{"compound": "TlInO2Cl2", "space_group": "P2/c", "method": "r2SCAN+rVV10", "ΔEf [eV per atom]": -1.3}
{"compound": "BaCu2S2", "space_group": "Pnma", "method": "r2SCAN+rVV10", "ΔEf [eV per atom]": -1.1}
{"compound": "Hf12Ti9Mo4Sn15", "space_group": "P63/mcm", "method": "DFT (LDA)", "ΔEf [eV per atom]": -0.4}
{"compound": "potassium lithium sulfate (KLiSO4)", "space_group": "P63", "method": "DFT-r2SCAN", "ΔEf [eV per atom]": -2.1}
{"compound": "alpha-strontium pyrophosphate", "method": "DFT-r2SCAN", "ΔEf [eV per atom]": -3.0}
{"compound": "NaHf4Tc3Au2", "space_group": "P4/mmm", "method": "DFT-r2SCAN", "ΔEf [eV per atom]": -0.5}
{"compound": "LaScPt", "space_group": "I4/mmm", "method": "BEEF-vdW", "ΔEf [eV per atom]": -0.9}
{"compound": "TiSnO3", "space_group": "R3m", "method": "DFT-r2SCAN", "ΔEf [eV per atom]": -2.4}